Relaxed structures from a DFT study of Co (P63/mmc); in uniaxial strain normal to (0001)

They can include metastable forms, forms that only their symmetry keeps from distorting, and reference structures, such as a clean host or a free molecule. Many lattices were held, and may come from another functional.

The crystal (Co, net moment 3.2 μB), relaxed in PBEsol with its uniaxial tensile strain held at 1.2% and no other strain:
{"group": "P6_3/mmc", "cell": {"a": 2.457, "c": 4.016}, "sites": [["Co", "2c", "1/3", "2/3", 0.25]]}

The crystal (Co, net moment 3.2 μB), relaxed in PBEsol with its uniaxial tensile strain held at 3% and no other strain:
{"group": "P6_3/mmc", "cell": {"a": 2.457, "c": 4.088}, "sites": [["Co", "2c", "1/3", "2/3", 0.25]]}

The crystal (Co, net moment 3.3 μB), relaxed in PBEsol with its uniaxial tensile strain held at 6% and no other strain:
{"group": "P6_3/mmc", "cell": {"a": 2.457, "c": 4.207}, "sites": [["Co", "2c", "1/3", "2/3", 0.25]]}

The crystal (Co, net moment 3.3 μB), relaxed in PBEsol with its uniaxial tensile strain held at 9% and no other strain:
{"group": "P6_3/mmc", "cell": {"a": 2.457, "c": 4.326}, "sites": [["Co", "2c", "1/3", "2/3", 0.25]]}

The crystal (Co, net moment 3.4 μB), relaxed in PBEsol with its uniaxial tensile strain held at 12% and no other strain:
{"group": "P6_3/mmc", "cell": {"a": 2.457, "c": 4.445}, "sites": [["Co", "2c", "1/3", "2/3", 0.25]]}

The crystal (Co, net moment 3.4 μB), relaxed in PBEsol with its uniaxial tensile strain held at 15% and no other strain:
{"group": "P6_3/mmc", "cell": {"a": 2.457, "c": 4.564}, "sites": [["Co", "2c", "1/3", "2/3", 0.25]]}

The crystal (Co, net moment 3.5 μB), relaxed in PBEsol with its uniaxial tensile strain held at 18% and no other strain:
{"group": "P6_3/mmc", "cell": {"a": 2.457, "c": 4.683}, "sites": [["Co", "2c", "1/3", "2/3", 0.25]]}

The crystal (Co, net moment 3.5 μB), relaxed in PBEsol with its uniaxial tensile strain held at 21% and no other strain:
{"group": "P6_3/mmc", "cell": {"a": 2.457, "c": 4.802}, "sites": [["Co", "2c", "1/3", "2/3", 0.25]]}

The crystal (Co, net moment 3.5 μB), relaxed in PBEsol with its uniaxial tensile strain held at 24% and no other strain:
{"group": "P6_3/mmc", "cell": {"a": 2.457, "c": 4.921}, "sites": [["Co", "2c", "1/3", "2/3", 0.25]]}

The crystal (Co, net moment 3.6 μB), relaxed in PBEsol with its uniaxial tensile strain held at 27% and no other strain:
{"group": "P6_3/mmc", "cell": {"a": 2.457, "c": 5.04}, "sites": [["Co", "2c", "1/3", "2/3", 0.25]]}

The crystal (Co, net moment 3.6 μB), relaxed in PBEsol with its uniaxial tensile strain held at 30% and no other strain:
{"group": "P6_3/mmc", "cell": {"a": 2.457, "c": 5.159}, "sites": [["Co", "2c", "1/3", "2/3", 0.25]]}

The crystal (Co, net moment 3.5 μB), relaxed in r2SCAN with its uniaxial tensile strain held at 1.2% and no other strain:
{"group": "P6_3/mmc", "cell": {"a": 2.469, "c": 4.062}, "sites": [["Co", "2c", "1/3", "2/3", 0.25]]}

The crystal (Co, net moment 3.6 μB), relaxed in r2SCAN with its uniaxial tensile strain held at 3% and no other strain:
{"group": "P6_3/mmc", "cell": {"a": 2.469, "c": 4.135}, "sites": [["Co", "2c", "1/3", "2/3", 0.25]]}

The crystal (Co, net moment 3.6 μB), relaxed in r2SCAN with its uniaxial tensile strain held at 6% and no other strain:
{"group": "P6_3/mmc", "cell": {"a": 2.469, "c": 4.255}, "sites": [["Co", "2c", "1/3", "2/3", 0.25]]}

The crystal (Co, net moment 3.7 μB), relaxed in r2SCAN with its uniaxial tensile strain held at 9% and no other strain:
{"group": "P6_3/mmc", "cell": {"a": 2.469, "c": 4.375}, "sites": [["Co", "2c", "1/3", "2/3", 0.25]]}

The crystal (Co, net moment 3.8 μB), relaxed in r2SCAN with its uniaxial tensile strain held at 12% and no other strain:
{"group": "P6_3/mmc", "cell": {"a": 2.469, "c": 4.496}, "sites": [["Co", "2c", "1/3", "2/3", 0.25]]}

The crystal (Co, net moment 3.8 μB), relaxed in r2SCAN with its uniaxial tensile strain held at 15% and no other strain:
{"group": "P6_3/mmc", "cell": {"a": 2.469, "c": 4.616}, "sites": [["Co", "2c", "1/3", "2/3", 0.25]]}

The crystal (Co, net moment 3.9 μB), relaxed in r2SCAN with its uniaxial tensile strain held at 18% and no other strain:
{"group": "P6_3/mmc", "cell": {"a": 2.469, "c": 4.737}, "sites": [["Co", "2c", "1/3", "2/3", 0.25]]}

The crystal (Co, net moment 3.9 μB), relaxed in r2SCAN with its uniaxial tensile strain held at 21% and no other strain:
{"group": "P6_3/mmc", "cell": {"a": 2.469, "c": 4.857}, "sites": [["Co", "2c", "1/3", "2/3", 0.25]]}

The crystal (Co, net moment 4 μB), relaxed in r2SCAN with its uniaxial tensile strain held at 24% and no other strain:
{"group": "P6_3/mmc", "cell": {"a": 2.469, "c": 4.978}, "sites": [["Co", "2c", "1/3", "2/3", 0.25]]}

The crystal (Co, net moment 4 μB), relaxed in r2SCAN with its uniaxial tensile strain held at 27% and no other strain:
{"group": "P6_3/mmc", "cell": {"a": 2.469, "c": 5.098}, "sites": [["Co", "2c", "1/3", "2/3", 0.25]]}

The crystal (Co, net moment 4 μB), relaxed in r2SCAN with its uniaxial tensile strain held at 30% and no other strain:
{"group": "P6_3/mmc", "cell": {"a": 2.469, "c": 5.218}, "sites": [["Co", "2c", "1/3", "2/3", 0.25]]}

The crystal (Co, net moment 4 μB), relaxed in r2SCAN with its uniaxial tensile strain held at 33% and no other strain:
{"group": "P6_3/mmc", "cell": {"a": 2.469, "c": 5.339}, "sites": [["Co", "2c", "1/3", "2/3", 0.25]]}

The crystal (Co, net moment 4 μB), relaxed in r2SCAN with its uniaxial tensile strain held at 36% and no other strain:
{"group": "P6_3/mmc", "cell": {"a": 2.469, "c": 5.459}, "sites": [["Co", "2c", "1/3", "2/3", 0.25]]}

The crystal (Co, net moment 3.3 μB), relaxed in RPBE with its uniaxial tensile strain held at 1.2% and no other strain:
{"group": "P6_3/mmc", "cell": {"a": 2.516, "c": 4.12}, "sites": [["Co", "2c", "1/3", "2/3", 0.25]]}

The crystal (Co, net moment 3.3 μB), relaxed in RPBE with its uniaxial tensile strain held at 3% and no other strain:
{"group": "P6_3/mmc", "cell": {"a": 2.516, "c": 4.193}, "sites": [["Co", "2c", "1/3", "2/3", 0.25]]}

The crystal (Co, net moment 3.4 μB), relaxed in RPBE with its uniaxial tensile strain held at 6% and no other strain:
{"group": "P6_3/mmc", "cell": {"a": 2.516, "c": 4.315}, "sites": [["Co", "2c", "1/3", "2/3", 0.25]]}

The crystal (Co, net moment 3.5 μB), relaxed in RPBE with its uniaxial tensile strain held at 9% and no other strain:
{"group": "P6_3/mmc", "cell": {"a": 2.516, "c": 4.438}, "sites": [["Co", "2c", "1/3", "2/3", 0.25]]}

The crystal (Co, net moment 3.5 μB), relaxed in RPBE with its uniaxial tensile strain held at 12% and no other strain:
{"group": "P6_3/mmc", "cell": {"a": 2.516, "c": 4.56}, "sites": [["Co", "2c", "1/3", "2/3", 0.25]]}

The crystal (Co, net moment 3.5 μB), relaxed in RPBE with its uniaxial tensile strain held at 15% and no other strain:
{"group": "P6_3/mmc", "cell": {"a": 2.516, "c": 4.682}, "sites": [["Co", "2c", "1/3", "2/3", 0.25]]}

The crystal (Co, net moment 3.6 μB), relaxed in RPBE with its uniaxial tensile strain held at 18% and no other strain:
{"group": "P6_3/mmc", "cell": {"a": 2.516, "c": 4.804}, "sites": [["Co", "2c", "1/3", "2/3", 0.25]]}

The crystal (Co, net moment 3.6 μB), relaxed in RPBE with its uniaxial tensile strain held at 21% and no other strain:
{"group": "P6_3/mmc", "cell": {"a": 2.516, "c": 4.926}, "sites": [["Co", "2c", "1/3", "2/3", 0.25]]}

The crystal (Co, net moment 3.7 μB), relaxed in RPBE with its uniaxial tensile strain held at 24% and no other strain:
{"group": "P6_3/mmc", "cell": {"a": 2.516, "c": 5.048}, "sites": [["Co", "2c", "1/3", "2/3", 0.25]]}

The crystal (Co, net moment 3.7 μB), relaxed in RPBE with its uniaxial tensile strain held at 27% and no other strain:
{"group": "P6_3/mmc", "cell": {"a": 2.516, "c": 5.17}, "sites": [["Co", "2c", "1/3", "2/3", 0.25]]}

The crystal (Co, net moment 3.7 μB), relaxed in RPBE with its uniaxial tensile strain held at 30% and no other strain:
{"group": "P6_3/mmc", "cell": {"a": 2.516, "c": 5.292}, "sites": [["Co", "2c", "1/3", "2/3", 0.25]]}
